| Crystal | System | Method | Remark | Result |
|---|---|---|---|---|
| RuCp(CO) adsorbed on Ru(0001) | - | optB88-vdW//rev-vdW-DF2 | the same calculation in rev-vdW-DF2 missed its lab check | formation energy relative to Ru(s), CH<sub>4</sub>(g), H<sub>2</sub>O(g) and H<sub>2</sub>(g) 5.65 eV |
| atomic O adsorbed on Al-terminated θ-CuAl2(001) precovered with 10.9 O per nm² | in-plane cell area 1.46 nm² | optB88-vdW//rev-vdW-DF2 | the same calculation in rev-vdW-DF2 missed its lab check on clean surfaces; the surface itself rearranges; the layer rearranges into a higher form than its reference, and a lower one may exist; the layer has a lower arrangement that the search missed; may include a further rebuilding of the surface | reaction energy of formation from gaseous H<sub>2</sub>O and gaseous H<sub>2</sub> -2.98 eV; shift in adsorption energy vs. the clean surface (positive if weaker) -0.69 eV |
| F_O defect in a-Ga-Zn-O (Ga/Zn = 1/2) | O site with original O–Zn bond lengths of 1.95, 1.97, 2.00 and 2.02 Å, E<sub>F</sub> at the CBM, referenced to ½F<sub>2</sub> and ½O<sub>2</sub> | DFT (r2SCAN) | a learned potential made the glass; not checked against measurements; one site in one model; in a larger cell the conduction band may take its electrons; includes a lasting rearrangement of the glass | formation energy at charge -1 0.91 eV |
| Ni(CH3CH(CH3)NCHCHNC(CH3)CH3)(iPr-dad) adsorbed on Ni(111) | iPr-dad: 1,4-diisopropyl-1,4-diazabutadiene | RPBE//rev-vdW-DF2 | the same calculation in rev-vdW-DF2 missed its lab check | formation energy relative to Ni(s), CH<sub>4</sub>(g), NH<sub>3</sub>(g) and H<sub>2</sub>(g) 20.55 eV |
| F_O defect in a-In-Zn-O (In/Zn = 1/2) | on a fourfold O site with Zn (1.95, 1.98 Å) and In (2.17, 2.28 Å) neighbors in the pristine host, Fermi energy at the conduction band edge, with respect to ½F<sub>2</sub> and ½O<sub>2</sub> | hybrid DFT (HSE06) | a learned potential made the glass; not checked against measurements; one site in one model | formation energy at charge +1 -1.68 eV; formation energy at charge -1 0.81 eV |
| CHC on Mo/N-terminated β-Mo<sub>2</sub>N(001) | - | RPBE//rev-vdW-DF2 | the same calculation in rev-vdW-DF2 missed its lab check | reaction energy of formation from gaseous CH<sub>4</sub> and gaseous H<sub>2</sub> 2.85 eV |
| Si-terminated HfSi(210) (lattice constants b < c < a) with adsorbed HfF | - | rev-vdW-DF2 | this method missed its lab check | reaction energy of formation from solid hafnium, gaseous HF and gaseous H<sub>2</sub> -1.26 eV |
| cyclo[CCCCHCHCH] adsorbed on Rh(211) | - | r²SCAN+rVV10//rev-vdW-DF2 | the same calculation in rev-vdW-DF2 missed its lab check; the slab's lower magnetic state isn't used | reaction energy of formation from gaseous CH<sub>4</sub> and gaseous H<sub>2</sub> 6.88 eV |
| cyclo[CCHCHCHCH] adsorbed on Si-terminated C49-TiSi2(021) (axes a < c < b) | - | rev-vdW-DF2 | this method missed its lab check | reaction energy of formation from gaseous CH<sub>4</sub> and gaseous H<sub>2</sub> 5.45 eV |
| Ir(acac)(CO) adsorbed on Al/Ir-terminated IrAl(110) | acac: acetylacetonate | RPBE//rev-vdW-DF2 | the same calculation in rev-vdW-DF2 missed its lab check | formation energy relative to Ir(s), CH<sub>4</sub>(g), H<sub>2</sub>O(g) and H<sub>2</sub>(g) 8.57 eV |
| O interstitial in amorphous In-Ga-O (In:Ga = 1:1) | Fermi energy at the conduction band edge, ½O<sub>2</sub> reference, site relaxing to an O–O peroxide dimer in the 0 charge state, with Ga at 1.91 Å and In at 2.34 Å on one end, two In at 2.13 and 2.28 Å on the other | HISS | a learned potential made the glass; not checked against measurements, and a related check on crystals missed; one site in one model; includes a lasting rearrangement of the glass | formation energy at charge 0 1.05 eV; formation energy at charge -2 -2.30 eV |
| iridium vacancy in amorphous Ir<sub>45</sub>Ta<sub>55</sub> | mean value over the sites sampled | RPBE on r²SCAN geometries | not checked against measurements; a learned potential made the glass; only 2 sites gave a value; sites were chosen for an easy hop of the host's atom | E<sub>vac</sub>^f (reference: elemental bulk Ir) 2.54 eV |
| F_i defect in amorphous In-Ga-Zn oxide, cation ratio In:Ga:Zn = 3:2:1 | fluoride site at q = -1, bond lengths F–Ga 1.91 Å and F–In 2.49 Å, E<sub>F</sub> at the CBM, referenced to ½F<sub>2</sub> | HISS | a learned potential made the glass; not checked against measurements; one site in one model | formation energy at charge -1 -4.04 eV |
| F_O defect in a-In-Zn-O (In/Zn = 1/3) | averaged over sites, Fermi level at E<sub>C</sub>, chemical potentials from ½F<sub>2</sub> and ½O<sub>2</sub> | DFT (r2SCAN) | a learned potential made the glass; not checked against measurements; the sites that gave a value needn't be typical; some sites trap no further electrons; some of its traps are shallow in r2SCAN, and may ionise in a larger cell | formation energy at charge -1 1.54 eV |
| interstitial H near the Si<sub>0.5</sub>Ge<sub>0.5</sub>/Si(001) heterointerface, Si<sub>0.5</sub>Ge<sub>0.5</sub> coherent with the Si substrate | 1.4 Å into the Si0.5Ge0.5 from interface 1, bonded to 1 Ge + 1 Si at charge +1, bonded to 1 Si at charge -1, Fermi level at the VBM of Si0.5Ge0.5, against H2 molecules | hybrid DFT (HSE06) | one site in one model; not checked against measurements | formation energy of the defect with charge q = 0 1.83 eV; formation energy of the defect with charge q = -1 1.77 eV |
| B adatom on Ni/Si-terminated NiSi(111) | - | rev-vdW-DF2 | this method missed its lab check | reaction energy of formation from gaseous BH<sub>3</sub> and gaseous H<sub>2</sub> -0.94 eV |
| CH<sub>3</sub>CH<sub>2</sub>CH adsorbed on Si-terminated t-MoSi<sub>2</sub>(112) | - | r²SCAN+rVV10//rev-vdW-DF2 | the same calculation in rev-vdW-DF2 missed its lab check | reaction energy of formation from gaseous CH<sub>4</sub> and gaseous H<sub>2</sub> 1.89 eV |
| CCN adsorbate on Al<sub>3</sub>Ta(110), Al-terminated | - | r²SCAN+rVV10//rev-vdW-DF2 | the same calculation in rev-vdW-DF2 missed its lab check | formation energy referenced to gas-phase CH<sub>4</sub>, NH<sub>3</sub> and H<sub>2</sub> 4.15 eV |
| CH<sub>2</sub>CHCHCH<sub>2</sub>O/Ir(211) adsorption system | - | optB88-vdW//rev-vdW-DF2 | the same calculation in rev-vdW-DF2 missed its lab check | formation energy referenced to gas-phase CH<sub>4</sub>, H<sub>2</sub>O and H<sub>2</sub> 1.98 eV |
| N_O defect in a-Ga-Zn-O (Ga/Zn = 1/5) | mean over 4 sites with 4 Zn around the defect's anion, Fermi level at the conduction band minimum, against ½N2 and ½O2 | hybrid DFT (HSE06) | a learned potential made the glass; not checked against measurements, and a related check on crystals missed; a single hole may be bound too weakly | formation energy at charge 0 4.56 eV |
| CCHCO/Co(0001) adsorption system | - | r²SCAN+rVV10//rev-vdW-DF2 | the same calculation in rev-vdW-DF2 missed its lab check | formation energy referenced to gas-phase CH<sub>4</sub>, H<sub>2</sub>O and H<sub>2</sub> 5.01 eV |
| BBB adsorbed on Si-terminated MnP-type RhSi(011) (axes b < a < c) | - | r²SCAN+rVV10//rev-vdW-DF2 | the same calculation in rev-vdW-DF2 missed its lab check | reaction energy of formation from gaseous BH<sub>3</sub> and gaseous H<sub>2</sub> -1.11 eV |
| O interstitial in amorphous In-Ga-O (In:Ga = 1:5) | at a site where it rests at charge 0 as a peroxide ion, with O bonded to Ga at 1.97 Å, Ga at 2.01 Å, and O bonded to Ga at 1.95 Å, In at 2.23 Å, Fermi level at the conduction band minimum, against ½O2 | HSE06 (relaxed in HSE06) | a learned potential made the glass; not checked against measurements, and a related check on crystals missed; one site in one model | formation energy at charge 0 0.90 eV; formation energy at charge -1 0.34 eV; formation energy at charge -2 -1.29 eV |
| F interstitial in amorphous In-Zn-O (In:Zn = 1:5) | site where it relaxes to a fluoride ion in the -1 charge state, d(F–Zn) = 2.06, 2.07, 2.08 Å, E<sub>F</sub> = E<sub>C</sub>, μ_F = ½E(F<sub>2</sub>) | DD-PBE0 | a learned potential made the glass; not checked against measurements; one site in one model | formation energy at charge -1 -3.63 eV |
| CH3NH adsorbed on N-terminated ε-TaN(10-11) | - | rev-vdW-DF2 | this method missed its lab check | formation energy referenced to gas-phase CH<sub>4</sub>, NH<sub>3</sub> and H<sub>2</sub> -1.01 eV |
| Ru(chd)(CO)2 adsorbed on Ru/Si-terminated CsCl-type RuSi(110) | chd: 1,3-cyclohexadiene | optB88-vdW//rev-vdW-DF2 | the same calculation in rev-vdW-DF2 missed its lab check | formation energy relative to Ru(s), CH<sub>4</sub>(g), H<sub>2</sub>O(g) and H<sub>2</sub>(g) 7.81 eV |
| N_O defect in a-In-Ga-O (In/Ga = 2/1) | mean of 3 sites, defect anion surrounded by 3 In and 1 Ga, Fermi energy at the conduction band edge, with respect to 1/2 N<sub>2</sub> and 1/2 O<sub>2</sub> | hybrid DFT (HSE06) | a learned potential made the glass; not checked against measurements, and a related check on crystals missed | formation energy at charge -1 4.17 eV |
| F_i defect in amorphous In-Ga-Zn oxide, cation ratio In:Ga:Zn = 2:3:1 | fluoride site at q = -1, bond lengths F–Ga 2.06 and 2.27 Å, F–In 2.16 Å, E<sub>F</sub> at the CBM, referenced to ½F<sub>2</sub> | DFT (r2SCAN) | a learned potential made the glass; not checked against measurements; one site in one model | formation energy at charge -1 -3.47 eV |
| Al(C<sub>2</sub>H<sub>5</sub>)F adsorbate on Al<sub>3</sub>Ti(110), Al-terminated | - | optB88-vdW//rev-vdW-DF2 | the same calculation in rev-vdW-DF2 missed its lab check | formation energy relative to Al(s), CH<sub>4</sub>(g), HF(g) and H<sub>2</sub>(g) -1.41 eV |
| CN adsorbate on Mo<sub>5</sub>Si<sub>3</sub>(110), Si-terminated | - | r²SCAN+rVV10//rev-vdW-DF2 | the same calculation in rev-vdW-DF2 missed its lab check | formation energy referenced to gas-phase CH<sub>4</sub>, NH<sub>3</sub> and H<sub>2</sub> 2.22 eV |
| N on O's site in amorphous In-Ga-Zn oxide (In:Ga:Zn = 3:1:1) | at an O site originally bonded to Zn at 1.96 Å, Zn at 2.06 Å, In at 2.08 Å, Zn at 2.14 Å, Fermi level at the conduction band minimum, against ½N2 and ½O2 | DD-PBE0 | a learned potential made the glass; not checked against measurements, and a related check on crystals missed; a single hole may be bound too weakly; one site in one model | formation energy at charge 0 4.30 eV |
| H interstitial near the amorphous Al<sub>2</sub>O<sub>3</sub>/amorphous SiO<sub>2</sub> interface | on the a-SiO<sub>2</sub> side, 3.5 Å from interface 2, bonds: 1 O at charge +1, 2 Al at charge -1, Fermi level at the valence band maximum of a-Al<sub>2</sub>O<sub>3</sub>, chemical potential from H<sub>2</sub> molecules | HISS | one site in one model; its depth differs with its charge; not checked against measurements | formation energy of the defect with charge q = -1 5.27 eV |